{"formula": "MoLiNaO4", "sg": "I-4", "xc": "r2SCAN meta-GGA", "ρ_calc [g/cm^3]": 2.99, "energy above the lowest-energy combination of other phases [meV atom⁻¹]": 41, "E_coh [eV/atom]": 5.05}
{"formula": "GaZnIrNi", "sg": "R-3m", "xc": "r2SCAN meta-GGA", "ρ_calc [g/cm^3]": 12.42, "energy above the lowest-energy combination of other phases [meV atom⁻¹]": 7, "E_coh [eV/atom]": 4.38, "DOS at EF [per eV per atom]": 0.45}
{"formula": "Bi2TmO4I", "sg": "P4/mmm", "xc": "HSE06 hybrid DFT", "remark": "4f levels left out", "computed band-gap energy [eV]": 2.31}
{"formula": "InAs", "sg": "P63/mmc", "xc": "GGA-PBE", "net magnetization [μB/atom]": 0.00}
{"formula": "AlMg2LiF8", "sg": "Cmm2", "xc": "G0W0@r2SCAN, before the exciton", "computed G0W0 band gap without excitonic effects [eV]": 12.75}
{"formula": "Na2LaIO6", "sg": "P21", "xc": "GGA-PBE", "ρ_calc [g/cm^3]": 4.85, "energy above the lowest-energy combination of other phases [meV atom⁻¹]": -71, "E_coh [eV/atom]": 4.30}
{"formula": "Co4Fe3Mn", "sg": "Im-3m", "xc": "GGA-PBE", "net magnetization [μB/atom]": 2.29}
{"formula": "VTcBr6", "sg": "P42/m", "xc": "r2SCAN+U+rVV10", "heat of formation [eV/atom]": -0.81}